## Mg4PtAu3Ga2 (C2)
r2SCAN results
mean distance from Pt to its 10 nearest neighbours: 2.758 Å
mean distance from Au to its 10 nearest neighbours: 2.808 Å